Computed values

At the PBEsol level, monoclinic Fe6PtPd [C2/m] (C2/m order) shows a net magnetic moment of 2.1 μB/atom.

According to LDA, hexagonal CoNiCu2 [P-6m2] has a net magnetic moment of 0.4 μB/atom.

At the r2SCAN level, HfPtMn [I4mm] shows a net magnetic moment of 0.0 μB/atom.

According to LDA, cubic HfFe4Pt [F-43m] (spins parallel) has a net magnetic moment of 1.3 μB/atom.